Relaxed structures from a DFT study of the ligand transfer F* + Ga(NMe2)3 → NMe2* + GaF(NMe2)2, which hands NMe2 to a top Al atom (originally bonded to 5 F) on α-AlF3(01-12) at its fivefold site

They can include metastable forms and reference structures, such as a clean host or a free molecule. Learned potentials proposed many of the starting structures, and made any amorphous part.

A slab (Al48C6F144GaH18N3), relaxed in r2SCAN+rVV10 with the first 56 atoms held:
220
Lattice="13.872 0 0 0.5614 13.8607 0 0 0 27.5" pbc="T T F"
F 6.68 0.451 6
F 13.616 0.451 6.001
F 3.353 3.916 6
F 10.285 3.914 6.001
F 6.958 7.379 6.001
F 13.898 7.383 6
F 3.633 10.847 6
F 10.57 10.849 6
F 1.965 0.369 7.363
F 8.901 0.369 7.363
F 3.991 1.794 7.396
F 10.927 1.794 7.397
F 5.574 3.834 7.363
F 12.509 3.834 7.362
F 0.663 5.26 7.395
F 7.6 5.259 7.396
F 2.246 7.3 7.363
F 9.181 7.299 7.362
F 4.272 8.725 7.396
F 11.207 8.725 7.395
F 5.854 10.765 7.363
F 12.791 10.765 7.363
F 0.944 12.19 7.396
F 7.88 12.19 7.396
Al 0.153 0.141 7.579
Al 7.089 0.141 7.579
Al 3.762 3.606 7.579
Al 10.697 3.606 7.58
Al 0.434 7.072 7.579
Al 7.37 7.071 7.579
Al 4.042 10.536 7.579
Al 10.978 10.537 7.579
Al 3.605 0.18 7.966
Al 10.541 0.18 7.967
Al 0.277 3.646 7.966
Al 7.214 3.645 7.967
Al 3.886 7.111 7.966
Al 10.822 7.111 7.965
Al 0.559 10.576 7.966
Al 7.494 10.576 7.966
F 6.93 1.913 8.076
F 13.866 1.913 8.076
F 2.002 3.298 8.083
F 8.938 3.297 8.086
F 3.603 5.378 8.076
F 10.539 5.378 8.075
F 5.611 6.763 8.085
F 12.546 6.763 8.082
F 7.211 8.843 8.075
F 14.147 8.843 8.077
F 2.283 10.227 8.084
F 9.219 10.228 8.083
F 3.883 12.308 8.076
F 10.819 12.308 8.077
F 5.891 13.693 8.084
F 12.827 13.693 8.084
F 4.154 3.334 9.419
F 7.737 6.807 9.415
F 4.42 10.268 9.42
F 11.357 10.281 9.41
F 1.096 13.718 9.413
F 8.029 13.738 9.424
F 11.055 3.372 9.477
F 0.781 6.822 9.473
F 3.287 0.609 9.614
F 10.224 0.595 9.616
F 6.934 4.071 9.624
F 13.843 4.072 9.608
F 3.58 7.535 9.614
F 10.523 7.525 9.607
F 7.163 11.011 9.609
F 14.107 10.977 9.617
F 0.692 1.992 10.849
F 5.455 0.603 10.871
F 12.395 0.589 10.868
F 7.615 2.022 10.89
F 2.149 4.053 10.859
F 4.303 5.477 10.881
F 5.728 7.539 10.885
F 7.866 8.962 10.868
F 2.397 10.983 10.86
F 9.327 11.02 10.856
F 4.548 12.412 10.873
F 11.49 12.416 10.891
F 9.088 4.081 10.985
F 11.216 5.478 10.979
F 12.681 7.526 10.971
F 0.935 8.927 10.958
Al 0.272 0.265 11.124
Al 7.21 0.285 11.139
Al 3.897 3.742 11.133
Al 7.476 7.215 11.127
Al 4.146 10.671 11.133
Al 11.081 10.682 11.119
Al 3.743 0.28 11.343
Al 0.435 3.721 11.318
Al 10.842 3.733 11.261
Al 0.559 7.182 11.253
Al 10.942 7.225 11.324
Al 0.683 10.661 11.349
Al 7.617 10.689 11.341
Al 10.678 0.282 11.353
Al 7.368 3.754 11.366
Al 4.019 7.207 11.351
F 10.668 8.999 11.549
F 3.502 2.044 11.619
F 10.424 2.019 11.624
F 5.609 3.417 11.613
F 12.581 3.366 11.607
F 7.085 5.519 11.619
F 14.05 5.458 11.644
F 2.296 6.84 11.596
F 9.181 6.898 11.573
F 3.766 8.973 11.614
F 5.863 10.362 11.613
F 12.794 10.358 11.612
F 7.368 12.45 11.615
F 14.316 12.433 11.603
F 2.55 13.812 11.613
F 9.483 13.808 11.62
F 13.824 0.728 12.866
F 6.884 0.753 12.875
F 3.584 4.214 12.878
F 7.186 7.696 12.862
F 10.748 11.117 12.858
F 3.822 11.154 12.865
F 0.889 3.382 13.027
F 10.657 4.046 13.03
F 11.22 7.09 13.029
F 0.402 7.537 13.02
F 4.137 0 13.064
F 11.083 0.031 13.082
F 7.73 3.48 13.087
F 4.372 6.936 13.085
F 1.088 10.429 13.06
F 8 10.421 13.065
F 2.113 0.613 14.389
F 9.046 0.668 14.385
F 4.299 2.142 14.391
F 5.755 4.119 14.42
F 12.778 4.104 14.429
F 7.906 5.647 14.423
F 4.528 9.084 14.36
F 5.975 11.063 14.404
F 12.911 11.068 14.374
F 1.216 12.514 14.42
F 8.146 12.558 14.424
Al 0.365 0.372 14.501
Al 7.305 0.437 14.52
Al 4.028 3.883 14.512
F 1.003 5.495 14.459
Al 7.565 7.376 14.51
F 9.28 7.72 14.514
F 11.465 9.108 14.528
Al 4.232 10.815 14.508
Al 11.167 10.83 14.502
F 11.254 2.121 14.62
F 2.408 7.533 14.644
Al 0.632 3.781 14.79
F 12.755 6.906 14.843
Al 11.035 7.351 14.832
Al 3.881 0.395 14.892
Al 10.798 0.396 14.917
Al 7.528 3.879 14.905
Al 11.015 3.909 14.865
F 10.595 5.635 14.871
Al 0.635 7.237 14.853
Al 4.175 7.344 14.923
Al 0.796 10.761 14.874
Al 7.732 10.812 14.901
F 5.961 6.982 15.047
F 0.431 9.013 15.035
F 5.675 0.093 15.102
F 12.622 0.071 15.137
F 0.28 2.023 15.115
F 7.166 2.069 15.149
F 2.407 3.505 15.107
F 9.27 3.524 15.11
F 7.36 9.022 15.12
F 2.614 10.471 15.103
F 9.533 10.499 15.09
F 4.11 12.46 15.134
F 11.036 12.457 15.086
F 3.884 5.513 15.175
F 10.389 0.589 16.528
F 3.565 0.841 16.468
F 0.41 4.068 16.521
F 7.213 4.294 16.495
F 10.949 7.556 16.513
F 4.138 7.85 16.519
F 0.507 11.165 16.472
F 7.446 11.214 16.492
N 11.487 4.181 16.798
N 0.454 6.848 16.806
H 12.644 2.38 16.943
H 2.183 5.599 16.95
H 10.002 5.666 17.219
H 12.908 8.403 17.187
Ga 13.053 5.362 17.335
H 10.983 2.256 17.516
C 11.856 2.901 17.479
H 9.476 3.991 17.481
C 1.723 6.434 17.472
H 2.419 7.269 17.471
H 0.728 8.851 17.481
C 10.309 4.687 17.574
C 13.865 8.052 17.565
H 12.188 3.101 18.5
H 1.525 6.145 18.506
H 10.576 4.759 18.629
H 13.759 7.795 18.621
H 0.721 3.776 19.201
N 13.134 5.292 19.172
H 11.686 6.789 19.469
C 13.991 4.375 19.888
C 12.32 6.109 20.042
H 13.414 3.678 20.516
H 0.815 4.908 20.556
H 11.659 5.5 20.679
H 12.937 6.723 20.717

A slab (Al48C6F144GaH18N3), relaxed in r2SCAN+rVV10 with the first 56 atoms held:
220
Lattice="13.872 0 0 0.5614 13.8607 0 0 0 27.5" pbc="T T F"
F 6.68 0.451 6
F 13.616 0.451 6.001
F 3.353 3.916 6
F 10.285 3.914 6.001
F 6.958 7.379 6.001
F 13.898 7.383 6
F 3.633 10.847 6
F 10.57 10.849 6
F 1.965 0.369 7.363
F 8.901 0.369 7.363
F 3.991 1.794 7.396
F 10.927 1.794 7.397
F 5.574 3.834 7.363
F 12.509 3.834 7.362
F 0.663 5.26 7.395
F 7.6 5.259 7.396
F 2.246 7.3 7.363
F 9.181 7.299 7.362
F 4.272 8.725 7.396
F 11.207 8.725 7.395
F 5.854 10.765 7.363
F 12.791 10.765 7.363
F 0.944 12.19 7.396
F 7.88 12.19 7.396
Al 0.153 0.141 7.579
Al 7.089 0.141 7.579
Al 3.762 3.606 7.579
Al 10.697 3.606 7.58
Al 0.434 7.072 7.579
Al 7.37 7.071 7.579
Al 4.042 10.536 7.579
Al 10.978 10.537 7.579
Al 3.605 0.18 7.966
Al 10.541 0.18 7.967
Al 0.277 3.646 7.966
Al 7.214 3.645 7.967
Al 3.886 7.111 7.966
Al 10.822 7.111 7.965
Al 0.559 10.576 7.966
Al 7.494 10.576 7.966
F 6.93 1.913 8.076
F 13.866 1.913 8.076
F 2.002 3.298 8.083
F 8.938 3.297 8.086
F 3.603 5.378 8.076
F 10.539 5.378 8.075
F 5.611 6.763 8.085
F 12.546 6.763 8.082
F 7.211 8.843 8.075
F 14.147 8.843 8.077
F 2.283 10.227 8.084
F 9.219 10.228 8.083
F 3.883 12.308 8.076
F 10.819 12.308 8.077
F 5.891 13.693 8.084
F 12.827 13.693 8.084
F 4.142 3.329 9.412
F 0.815 6.818 9.409
F 7.745 6.808 9.42
F 4.42 10.265 9.426
F 11.353 10.277 9.428
F 8.004 13.733 9.412
F 11.05 3.37 9.477
F 1.046 13.776 9.474
F 3.337 0.606 9.616
F 10.293 0.616 9.617
F 13.824 4.014 9.614
F 6.911 4.087 9.611
F 3.559 7.538 9.611
F 10.498 7.526 9.613
F 7.185 11.005 9.615
F 14.126 10.952 9.627
F 2.123 4.054 10.835
F 5.467 0.61 10.95
F 7.594 2.024 10.858
F 4.264 5.471 10.87
F 11.2 5.484 10.95
F 5.722 7.529 10.852
F 12.662 7.555 10.864
F 7.879 8.953 10.872
F 2.414 10.968 10.9
F 9.35 11.011 10.9
F 4.604 12.395 10.889
F 11.518 12.411 10.892
F 0.685 1.997 11.042
F 9.064 4.082 10.966
F 0.955 8.926 10.952
Al 7.215 0.279 11.129
F 12.408 0.6 11.089
Al 3.865 3.729 11.122
Al 0.537 7.193 11.123
Al 7.473 7.215 11.132
Al 4.168 10.664 11.145
Al 11.105 10.678 11.149
Al 0.301 0.238 11.258
Al 0.411 3.747 11.341
Al 10.818 3.742 11.253
Al 7.338 3.756 11.339
Al 4.013 7.199 11.337
Al 10.944 7.221 11.343
Al 7.633 10.68 11.348
Al 3.751 0.264 11.358
Al 10.666 0.281 11.356
Al 0.697 10.656 11.379
F 13.994 5.51 11.52
F 2.599 13.724 11.541
F 9.476 13.777 11.508
F 3.479 2.031 11.614
F 10.397 2.028 11.63
F 5.578 3.419 11.586
F 12.555 3.401 11.641
F 7.074 5.522 11.608
F 2.26 6.861 11.596
F 9.183 6.905 11.614
F 3.776 8.961 11.624
F 10.687 8.989 11.604
F 5.883 10.335 11.619
F 12.812 10.323 11.632
F 7.369 12.441 11.622
F 14.298 12.388 11.6
F 7.06 0.753 12.887
F 3.545 4.19 12.864
F 14.094 7.526 12.891
F 7.123 7.698 12.862
F 3.858 11.135 12.886
F 10.824 11.155 12.904
F 0.238 0.464 13.023
F 10.607 4.118 13.008
F 11.339 6.996 13.05
F 4.068 0.007 13.102
F 7.654 3.479 13.053
F 0.879 3.75 13.058
F 4.414 6.906 13.054
F 1.067 10.437 13.124
F 8.028 10.386 13.067
F 11.336 13.835 13.103
F 2.369 7.495 14.327
F 8.238 12.535 14.34
F 4.253 2.133 14.434
F 11.165 2.085 14.427
F 5.679 4.124 14.398
F 7.823 5.644 14.415
F 9.277 7.651 14.351
F 4.554 9.05 14.382
F 11.484 9.091 14.396
F 6.015 11.026 14.41
Al 3.949 3.862 14.508
F 12.683 4.244 14.471
Al 0.622 7.298 14.548
Al 7.546 7.378 14.506
Al 4.272 10.789 14.526
Al 7.333 0.402 14.552
Al 11.204 10.818 14.556
F 12.949 11.031 14.57
F 2.157 0.642 14.723
F 0.09 2.129 14.663
Al 10.935 3.857 14.819
F 1.277 12.461 14.765
F 13.092 13.779 14.765
Al 0.376 0.374 14.876
Al 10.844 0.37 14.902
F 9.045 0.637 14.908
Al 0.516 3.82 14.862
Al 7.434 3.873 14.866
F 0.924 5.598 14.889
Al 4.126 7.311 14.872
Al 11.03 7.358 14.854
Al 7.784 10.807 14.885
Al 3.924 0.366 14.954
F 9.176 3.528 14.977
F 10.631 5.62 15.016
Al 0.86 10.724 15
F 6.277 13.841 14.992
F 7.08 2.059 15.098
F 2.321 3.523 15.117
F 3.812 5.505 15.125
F 5.924 7.036 15.109
F 12.834 7.027 15.086
F 0.526 8.927 15.086
F 2.671 10.407 15.126
F 9.572 10.467 15.104
F 7.425 9.015 15.155
F 4.147 12.42 15.182
F 11.037 12.445 15.239
F 3.773 7.733 16.445
F 10.737 7.783 16.448
F 7.153 4.267 16.468
F 7.513 11.297 16.456
F 3.989 0.78 16.571
F 11.078 0.785 16.584
F 0.209 3.646 16.574
F 0.589 10.793 16.646
N 11.281 3.589 16.744
N 0.096 0.723 16.81
H 12.576 5.3 16.87
H 1.814 1.988 17.02
H 9.579 2.333 17.138
H 13.192 12.941 17.126
Ga 12.622 2.176 17.282
H 9.318 4.055 17.422
C 11.748 4.85 17.406
H 10.929 5.566 17.442
H 2.045 0.321 17.534
C 1.339 1.149 17.515
C 10.038 3.243 17.51
H 0.983 12.657 17.622
C 14.062 13.399 17.583
H 12.061 4.633 18.428
H 1.105 1.422 18.546
H 10.29 3.113 18.563
H 13.821 13.698 18.604
N 12.61 2.222 19.127
H 11.068 0.804 19.311
H 0.283 3.64 19.278
C 11.725 1.415 19.933
C 13.498 3.045 19.915
H 12.28 0.733 20.597
H 11.084 2.036 20.58
H 0.266 2.441 20.578
H 12.94 3.742 20.56

A slab (Al48C2F143H6N), relaxed in r2SCAN+rVV10 with the first 56 atoms held:
200
Lattice="13.872 0 0 0.5614 13.8607 0 0 0 27.5" pbc="T T F"
F 6.68 0.451 6
F 13.616 0.451 6.001
F 3.353 3.916 6
F 10.285 3.914 6.001
F 6.958 7.379 6.001
F 13.898 7.383 6
F 3.633 10.847 6
F 10.57 10.849 6
F 1.965 0.369 7.363
F 8.901 0.369 7.363
F 3.991 1.794 7.396
F 10.927 1.794 7.397
F 5.574 3.834 7.363
F 12.509 3.834 7.362
F 0.663 5.26 7.395
F 7.6 5.259 7.396
F 2.246 7.3 7.363
F 9.181 7.299 7.362
F 4.272 8.725 7.396
F 11.207 8.725 7.395
F 5.854 10.765 7.363
F 12.791 10.765 7.363
F 0.944 12.19 7.396
F 7.88 12.19 7.396
Al 0.153 0.141 7.579
Al 7.089 0.141 7.579
Al 3.762 3.606 7.579
Al 10.697 3.606 7.58
Al 0.434 7.072 7.579
Al 7.37 7.071 7.579
Al 4.042 10.536 7.579
Al 10.978 10.537 7.579
Al 3.605 0.18 7.966
Al 10.541 0.18 7.967
Al 0.277 3.646 7.966
Al 7.214 3.645 7.967
Al 3.886 7.111 7.966
Al 10.822 7.111 7.965
Al 0.559 10.576 7.966
Al 7.494 10.576 7.966
F 6.93 1.913 8.076
F 13.866 1.913 8.076
F 2.002 3.298 8.083
F 8.938 3.297 8.086
F 3.603 5.378 8.076
F 10.539 5.378 8.075
F 5.611 6.763 8.085
F 12.546 6.763 8.082
F 7.211 8.843 8.075
F 14.147 8.843 8.077
F 2.283 10.227 8.084
F 9.219 10.228 8.083
F 3.883 12.308 8.076
F 10.819 12.308 8.077
F 5.891 13.693 8.084
F 12.827 13.693 8.084
F 4.135 3.336 9.415
F 0.814 6.8 9.419
F 7.747 6.806 9.421
F 4.421 10.267 9.422
F 11.359 10.27 9.417
F 1.094 13.731 9.424
F 8.031 13.734 9.422
F 11.044 3.364 9.473
F 3.295 0.605 9.615
F 10.24 0.592 9.624
F 6.933 4.08 9.616
F 13.853 4.067 9.616
F 3.563 7.54 9.611
F 10.501 7.518 9.614
F 7.176 11.003 9.613
F 14.117 10.999 9.615
F 5.463 0.599 10.879
F 12.401 0.587 10.897
F 0.697 2.006 10.885
F 7.611 2.018 10.879
F 2.134 4.064 10.892
F 4.27 5.483 10.867
F 11.208 5.473 10.949
F 5.728 7.534 10.864
F 12.67 7.523 10.859
F 0.944 8.939 10.88
F 7.877 8.949 10.874
F 2.41 10.988 10.874
F 9.343 10.997 10.869
F 4.56 12.409 10.876
F 11.5 12.407 10.89
F 9.078 4.071 11.006
Al 0.281 0.271 11.141
Al 7.218 0.278 11.137
Al 3.882 3.739 11.128
Al 0.545 7.199 11.134
Al 7.48 7.21 11.135
Al 4.161 10.671 11.137
Al 11.097 10.672 11.13
Al 3.75 0.277 11.346
Al 10.835 3.73 11.251
Al 4.018 7.21 11.342
Al 10.953 7.208 11.342
Al 0.697 10.668 11.347
Al 7.63 10.677 11.345
Al 10.686 0.273 11.374
Al 0.422 3.736 11.354
Al 7.347 3.75 11.351
F 3.494 2.04 11.614
F 10.428 2.018 11.642
F 5.59 3.414 11.572
F 12.569 3.376 11.598
F 7.082 5.518 11.609
F 14.038 5.501 11.614
F 2.265 6.885 11.609
F 9.194 6.898 11.615
F 3.771 8.973 11.615
F 10.703 8.977 11.591
F 12.815 10.345 11.609
F 5.876 10.352 11.611
F 7.381 12.439 11.613
F 14.328 12.43 11.62
F 2.561 13.804 11.612
F 9.489 13.804 11.617
F 6.919 0.744 12.876
F 13.855 0.737 12.879
F 3.614 4.21 12.868
F 7.15 7.68 12.868
F 14.104 7.657 12.873
F 3.854 11.139 12.875
F 10.782 11.127 12.864
F 10.688 4.104 13.014
F 11.365 6.996 13.049
F 0.793 3.481 13.086
F 7.612 3.477 13.073
F 4.408 6.935 13.061
F 1.098 10.381 13.063
F 8.011 10.389 13.064
F 4.71 13.855 13.063
F 11.617 13.855 13.103
F 2.144 0.633 14.409
F 4.319 2.134 14.378
F 7.852 5.627 14.446
F 2.385 7.575 14.392
F 9.306 7.631 14.372
F 4.541 9.071 14.409
F 11.508 9.075 14.41
F 6.005 11.028 14.433
F 12.955 11.026 14.385
F 1.269 12.518 14.386
F 8.163 12.525 14.375
Al 0.404 0.393 14.517
Al 7.313 0.402 14.521
F 9.052 0.624 14.527
F 11.247 2.09 14.541
Al 3.993 3.869 14.516
F 5.719 4.132 14.546
F 0.95 5.604 14.465
Al 0.642 7.339 14.521
Al 7.571 7.362 14.513
Al 4.261 10.809 14.522
Al 11.207 10.798 14.504
F 12.715 4.121 14.613
Al 10.955 3.847 14.829
Al 3.904 0.394 14.896
F 9.214 3.481 14.897
Al 0.595 3.834 14.935
Al 7.484 3.855 14.904
Al 4.141 7.324 14.897
Al 11.071 7.347 14.86
Al 0.84 10.786 14.894
Al 7.779 10.791 14.9
Al 10.855 0.363 14.986
F 2.387 3.487 15.047
F 10.696 5.61 15.004
F 5.692 0.049 15.093
F 12.673 0.022 15.106
F 0.267 2.031 15.147
F 7.137 2.041 15.141
F 3.811 5.524 15.108
F 5.941 7.027 15.095
F 12.885 7.017 15.101
F 0.521 8.985 15.131
F 7.435 8.999 15.145
F 2.639 10.475 15.103
F 9.574 10.456 15.071
F 11.077 12.409 15.14
F 4.134 12.455 15.132
H 10.626 0.597 16.528
F 3.625 0.836 16.476
F 7.361 4.211 16.535
F 3.843 7.731 16.483
F 10.782 7.746 16.461
F 0.539 11.217 16.473
F 7.523 11.236 16.484
F 0.537 4.202 16.566
N 10.931 3.804 16.846
H 9.509 2.339 16.945
H 12.731 4.75 17.367
H 11.29 5.786 17.412
C 10.123 3.052 17.474
C 11.679 4.792 17.634
H 10.033 3.107 18.557
H 11.56 4.59 18.698
